Relaxed structures from a DFT study of these cases:
- interstitial Br in OsAl (Pm-3m)
- a neutral Al vacancy in OsAl (Pm-3m); reconstructed, with one Os atom moved from its own site to a site of Al
- Br trapped at a vacancy of Al in OsAl (Pm-3m)
- a neutral Os vacancy in OsAl (Pm-3m)
- Br trapped at a vacancy of Os in OsAl (Pm-3m)
- Br migration by the interstitial mechanism in OsAl (Pm-3m)

They can include metastable forms, forms that only their symmetry keeps from distorting, and reference structures, such as a clean host or a free molecule. Many lattices were held, and may come from another functional. Learned potentials proposed many of the starting structures, and made any amorphous part.

A supercell (54 Al, 1 Br and 54 Os atoms), relaxed in r2SCAN:
109
Lattice="8.9931 0 8.9931 0 8.9931 8.9931 0 -8.9931 8.9931" pbc="T T T"
Al 1.499 -1.521 4.503
Al 1.499 1.431 4.515
Os 0.003 -5.995 6.013
Os 0 -2.989 5.984
Os 0 -0.009 6.007
Os 2.998 -0.009 6.007
Os 0.003 2.998 5.979
Os 0 6.005 6.007
Al 1.499 -4.429 7.477
Al 1.499 -1.476 7.489
Al 4.519 -1.472 7.474
Al 1.499 1.506 7.487
Al 4.501 1.513 7.489
Al 1.499 4.49 7.487
Os 3.059 -2.938 8.931
Os 3.015 0.029 8.979
Os 5.982 -0.008 8.994
Os 3.003 2.998 8.986
Al 1.501 -8.19 10.493
Br 1.495 -5.992 10.492
Al 4.511 -4.432 10.493
Al 1.5 -3.796 10.492
Al 4.503 -1.481 10.492
Al 7.488 -1.516 10.492
Al 1.499 -1.336 10.492
Al 7.479 1.434 10.493
Al 1.499 1.514 10.492
Al 4.502 1.509 10.492
Al 1.499 4.482 10.492
Al 4.502 4.487 10.492
Al 1.499 7.333 10.492
Os 5.981 -5.995 11.988
Os 6.009 -2.99 11.991
Os 8.976 -3.026 12.006
Os 3.015 0.029 12.006
Os 5.982 -0.007 11.991
Os 3.002 2.998 11.999
Os 6.011 2.998 11.988
Os 3.015 5.967 12.006
Os 5.982 6.003 11.991
Os 3.059 -2.938 12.054
Os 8.933 -0.059 12.053
Os 3.058 8.934 12.054
Os 3.164 -5.996 12.162
Os 8.825 2.997 12.166
Al 4.55 -7.555 13.541
Al 7.49 -4.51 13.496
Al 1.499 -4.429 13.508
Al 4.55 -4.436 13.541
Al 1.499 -1.476 13.496
Al 4.519 -1.472 13.511
Al 7.473 -1.525 13.51
Al 7.44 1.437 13.541
Al 1.499 1.506 13.498
Al 4.501 1.513 13.496
Al 1.499 4.49 13.498
Al 4.501 4.483 13.496
Al 7.441 4.559 13.541
Al 4.519 7.468 13.51
Os 2.994 -5.995 14.973
Os 5.996 -5.995 14.989
Os 2.998 -2.988 15
Os 5.995 -2.986 14.989
Os 0 -0.009 14.977
Os 2.998 -0.009 14.978
Os 5.995 -0.011 14.989
Os 2.994 2.998 15.005
Os 5.995 2.998 14.989
Os 2.998 6.005 14.978
Os 5.995 6.007 14.989
Os 5.995 8.982 14.988
Al 7.44 -7.557 16.436
Al 7.44 -4.434 16.436
Al 4.55 1.438 16.437
Al 4.55 4.557 16.437
Al 4.501 -4.51 16.482
Al 1.499 -1.521 16.482
Al 4.519 -1.525 16.468
Al 7.472 -1.473 16.467
Al 1.499 1.431 16.47
Al 7.49 1.513 16.482
Al 7.49 4.483 16.482
Al 7.473 7.468 16.468
Os 8.825 -5.996 17.812
Os 3.164 2.997 17.816
Os 8.933 -2.939 17.924
Os 3.058 -0.059 17.924
Os 8.934 8.935 17.925
Os 6.011 -5.995 17.99
Os 3.015 -3.026 17.972
Os 5.982 -2.99 17.987
Os 6.009 -0.007 17.987
Os 8.976 0.029 17.972
Os 5.981 2.998 17.99
Os 8.988 2.998 17.979
Os 6.009 6.003 17.987
Os 8.976 5.967 17.972
Al 7.479 -4.432 19.486
Al 4.503 -1.517 19.486
Al 7.488 -1.481 19.485
Al 4.512 1.434 19.486
Al 7.489 1.509 19.486
Al 7.489 4.487 19.486
Os 8.933 -2.939 21.047
Os 6.009 -0.008 20.984
Os 8.976 0.029 20.999
Os 8.989 2.998 20.992
Al 7.473 -1.473 22.504
Al 7.49 1.513 22.489

A supercell (53 Al, 1 Br and 54 Os atoms), relaxed in r2SCAN:
108
Lattice="8.9931 0 8.9931 0 8.9931 8.9931 0 -8.9931 8.9931" pbc="T T T"
Os 0.002 0 2.997
Al 1.498 -1.573 4.498
Br 1.498 1.496 4.498
Os 0.001 -5.995 5.997
Os 2.997 0.002 5.997
Os 0.003 2.996 5.996
Os 3.001 3 6.001
Al 1.5 -4.497 7.494
Al 1.5 -1.504 7.498
Al 4.501 -1.502 7.495
Al 4.502 1.498 7.498
Al 1.499 4.501 7.498
Al 1.499 1.498 7.566
Os 0.001 -2.998 8.994
Os 2.999 -2.998 8.994
Os 5.996 -2.998 8.994
Os 3.007 -0.009 9
Os 5.996 0 8.994
Os 3.007 3.006 9
Os 5.996 2.997 8.994
Os 0.001 5.995 8.994
Os 2.998 5.995 8.994
Al 1.499 -7.495 10.422
Al 1.5 -4.492 10.49
Al 4.5 -4.494 10.493
Al 1.5 -1.499 10.493
Al 4.501 -1.503 10.491
Al 7.491 -1.503 10.492
Al 1.499 1.499 10.491
Al 4.497 1.498 10.493
Al 7.49 1.498 10.49
Al 1.5 4.496 10.494
Al 4.501 4.5 10.491
Al 1.499 7.49 10.49
Os 2.997 -5.996 11.99
Os 3.006 -2.991 11.985
Os 5.996 -2.998 11.994
Os 0.001 0 11.991
Os 2.998 0 11.991
Os 5.989 -0.008 11.984
Os 0.001 2.997 11.991
Os 2.998 2.997 11.991
Os 5.989 3.005 11.985
Os 3.006 5.988 11.984
Os 5.996 5.995 11.995
Al 4.57 -7.495 13.49
Al 4.5 -4.494 13.49
Al 7.497 -4.498 13.49
Al 1.5 -4.424 13.49
Al 1.5 -1.499 13.491
Al 4.495 -1.497 13.49
Al 7.492 -1.502 13.49
Al 1.499 1.499 13.49
Al 4.497 1.498 13.49
Al 7.421 1.499 13.49
Al 1.5 4.496 13.49
Al 4.495 4.494 13.491
Al 7.493 4.499 13.491
Al 4.5 7.491 13.491
Os 6.003 -5.988 14.996
Os 3.006 -2.991 14.997
Os 5.996 -2.998 14.986
Os 8.986 -3.005 14.997
Os 0.001 0 14.99
Os 2.998 0 14.99
Os 5.989 -0.008 14.997
Os 8.991 -0.003 14.994
Os 2.998 2.997 14.99
Os 5.99 3.005 14.997
Os 3.006 5.989 14.997
Os 5.997 5.995 14.986
Os 8.986 6.002 14.997
Os 6.003 8.985 14.996
Al 7.496 -7.495 16.487
Al 4.502 -4.493 16.489
Al 7.491 -4.493 16.49
Al 1.5 -1.498 16.487
Al 4.501 -1.503 16.49
Al 7.49 -1.504 16.49
Al 1.499 1.499 16.489
Al 4.497 1.499 16.487
Al 7.49 1.499 16.491
Al 4.501 4.5 16.49
Al 7.492 4.499 16.488
Al 7.491 7.49 16.49
Os 8.986 -5.987 17.98
Os 5.996 -2.998 17.988
Os 3.007 -0.008 17.981
Os 5.996 0 17.988
Os 8.985 -0.009 17.993
Os 3.007 3.006 17.981
Os 5.996 2.998 17.987
Os 8.986 3.006 17.994
Os 8.985 8.985 17.981
Al 7.491 -4.493 19.485
Al 4.501 -1.503 19.485
Al 7.491 -1.503 19.484
Al 4.502 1.499 19.483
Al 7.495 1.499 19.487
Al 7.491 4.5 19.484
Os 8.991 -5.993 20.98
Os 8.987 -2.991 20.978
Os 3 -0.001 20.981
Os 6.003 -0.008 20.978
Os 6.003 3.005 20.978
Os 8.986 5.989 20.977
Al 7.497 -1.497 22.484
Al 7.495 1.499 22.484

A supercell (53 Al, 1 Br and 54 Os atoms), relaxed in r2SCAN:
108
Lattice="8.9931 0 8.9931 0 8.9931 8.9931 0 -8.9931 8.9931" pbc="T T T"
Os 2.976 -0.018 3.016
Os 1.657 1.657 4.356
Al 1.498 -1.539 4.494
Os 0.087 0.087 5.905
Os 0.003 -2.999 5.99
Os 2.998 -3.002 6.003
Os 2.989 -0.022 6.015
Os 2.981 2.981 6.021
Al 1.479 -4.498 7.499
Al 1.481 -1.481 7.475
Al 4.495 -1.494 7.49
Al 1.492 1.493 7.525
Al 4.506 1.473 7.513
Al 1.473 4.506 7.513
Os 3.026 -5.967 9.023
Os 2.983 -2.982 8.974
Os 0.005 0.005 8.998
Os 2.994 -0.002 8.998
Os 6.001 -0.001 8.989
Os 2.997 2.997 8.993
Os 5.992 2.99 8.996
Os 2.99 5.992 8.996
Al 4.706 -4.287 10.286
Al 1.355 -4.378 10.379
Al 1.421 -7.572 10.452
Al 1.483 -1.505 10.502
Al 4.511 -1.495 10.481
Al 7.5 -1.493 10.504
Al 1.497 1.497 10.516
Al 4.494 1.493 10.499
Al 7.475 1.477 10.493
Al 1.493 4.494 10.499
Al 4.504 4.504 10.482
Al 1.477 7.475 10.493
Br 3.307 -5.686 11.685
Os 5.956 -5.966 11.962
Os 3.027 -3.037 11.962
Os 6.011 -2.982 12.002
Os 3.001 -0.024 11.987
Os 5.988 -0.002 11.994
Os 8.978 -0.015 12.004
Os 3.001 3.001 11.99
Os 5.987 3.003 11.987
Os 8.975 2.977 12.01
Os 3.003 5.988 11.986
Os 5.987 5.988 11.997
Al 7.486 -4.499 13.501
Al 1.506 -1.517 13.482
Al 4.494 -1.506 13.502
Al 7.509 -1.484 13.496
Al 1.51 1.51 13.478
Al 4.48 1.498 13.491
Al 7.454 1.498 13.486
Al 1.498 4.481 13.491
Al 4.494 4.494 13.496
Al 7.475 4.504 13.505
Al 4.504 7.475 13.505
Al 4.546 -7.575 13.56
Al 1.418 -4.447 13.559
Al 4.621 -4.372 13.626
Os 5.96 -6.003 14.999
Os 8.988 -6.001 14.994
Os 2.99 -3.033 14.999
Os 6.043 -2.95 15.035
Os 0.012 0.012 14.971
Os 2.992 -0.005 14.993
Os 5.994 0.003 14.984
Os 3.001 3.001 15.017
Os 5.991 2.998 14.996
Os 8.971 2.989 15.008
Os 6.002 6.002 14.989
Os 8.977 6.005 15.004
Os 6.005 8.977 15.004
Al 7.545 -1.447 16.437
Al 7.535 7.535 16.45
Al 7.497 -7.493 16.482
Al 4.527 -4.466 16.522
Al 7.498 -4.517 16.485
Al 1.5 -1.496 16.482
Al 4.476 -1.495 16.485
Al 1.5 1.5 16.502
Al 4.495 1.479 16.492
Al 7.512 1.481 16.468
Al 4.516 4.516 16.485
Al 7.499 4.495 16.483
Os 8.951 -2.95 17.94
Os 6.043 -0.042 17.94
Os 6.079 6.079 17.904
Os 8.984 -6.004 18.014
Os 6.018 -2.975 17.966
Os 2.988 -0.009 18.014
Os 6.011 2.983 17.967
Os 8.991 2.995 17.991
Os 8.992 6.001 17.983
Os 8.979 8.979 17.977
Al 4.615 1.355 19.372
Al 7.462 -4.469 19.463
Al 4.524 -1.531 19.463
Al 7.497 -1.495 19.513
Al 7.488 1.483 19.495
Al 7.498 4.511 19.474
Os 8.983 -3.025 20.991
Os 5.968 -0.01 20.991
Os 8.991 -0.002 20.995
Os 8.969 3.001 20.98
Os 8.991 5.988 20.987
Al 7.494 -1.499 22.471
Al 7.476 1.506 22.474

A supercell (54 Al, 1 Br and 53 Os atoms), relaxed in r2SCAN:
108
Lattice="8.9931 0 8.9931 0 8.9931 8.9931 0 -8.9931 8.9931" pbc="T T T"
Os 0.001 -2.987 2.992
Os 0.001 0 3.036
Os 2.988 0 2.992
Os 0.001 2.987 2.991
Al 1.522 -1.521 4.503
Al 1.522 1.522 4.503
Os 0.001 -2.996 5.995
Os 0.001 0 5.976
Os 2.997 0 5.995
Os 0.001 2.997 5.996
Al 1.513 -4.492 7.486
Al 1.497 -1.496 7.497
Al 4.493 -1.512 7.487
Al 1.497 1.496 7.497
Al 4.493 1.512 7.487
Al 1.513 4.492 7.486
Os 0.001 -5.98 8.993
Os 2.989 -6.004 8.993
Os 0.001 -3.003 8.993
Os 2.992 -2.991 8.993
Os 6.005 -2.989 8.993
Os 0 0 8.993
Os 3.004 0 8.993
Os 5.982 0 8.993
Br 8.987 -0.002 8.992
Os 0.001 3.004 8.993
Os 2.991 2.991 8.993
Os 6.005 2.989 8.993
Os 0.001 5.98 8.993
Os 2.99 6.005 8.993
Al 1.513 -4.492 10.5
Al 4.497 -4.496 10.468
Al 1.497 -1.496 10.489
Al 4.493 -1.512 10.5
Al 1.497 1.496 10.489
Al 4.493 1.512 10.499
Al 1.513 4.492 10.5
Al 4.497 4.497 10.469
Al 1.602 -7.393 10.586
Al 7.392 -1.602 10.589
Al 7.392 1.602 10.588
Al 1.602 7.393 10.588
Os 3.03 -5.964 12.02
Os 5.994 -5.993 11.989
Os 0.001 -2.996 11.991
Os 3.001 -3 11.989
Os 5.964 -3.03 12.021
Os 0.001 0 12.009
Os 2.997 0.001 11.991
Os 6.007 0.001 11.985
Os 0.001 2.997 11.991
Os 3.001 3 11.989
Os 5.964 3.03 12.02
Os 3.03 5.964 12.021
Os 5.994 5.993 11.989
Al 4.497 -7.501 13.49
Al 1.492 -4.497 13.489
Al 4.497 -4.497 13.489
Al 7.502 -4.497 13.49
Al 1.522 -1.521 13.483
Al 4.497 -1.491 13.489
Al 7.472 -1.521 13.497
Al 1.522 1.521 13.483
Al 4.497 1.492 13.49
Al 7.472 1.522 13.497
Al 1.493 4.497 13.49
Al 4.497 4.496 13.49
Al 7.502 4.496 13.489
Al 4.497 7.502 13.49
Os 3.001 -5.993 14.991
Os 5.964 -5.963 14.959
Os 0.001 -2.987 14.994
Os 3.03 -3.03 14.959
Os 5.994 -3 14.99
Os 0.001 0 14.95
Os 2.987 0 14.994
Os 5.997 0 14.989
Os 0.001 2.987 14.994
Os 3.03 3.03 14.959
Os 5.994 3.001 14.991
Os 3.001 5.993 14.991
Os 5.964 5.963 14.959
Al 7.393 -7.391 16.391
Al 1.602 -1.601 16.392
Al 1.602 1.601 16.393
Al 7.392 7.391 16.39
Al 4.497 -4.497 16.511
Al 7.482 -4.491 16.48
Al 4.502 -1.513 16.479
Al 7.497 -1.496 16.49
Al 4.502 1.513 16.479
Al 7.497 1.496 16.491
Al 4.497 4.497 16.511
Al 7.482 4.492 16.48
Os 6.003 -2.991 17.986
Os 3.016 0 17.986
Os 5.99 0 17.986
Os 6.003 2.992 17.986
Al 7.481 -4.491 19.493
Al 4.502 -1.512 19.494
Al 7.497 -1.496 19.482
Al 4.502 1.513 19.493
Al 7.497 1.496 19.482
Al 7.482 4.492 19.493
Os 5.997 0.001 20.984
Al 7.472 -1.521 22.476
Al 7.473 1.521 22.476
Os 6.007 0 23.987
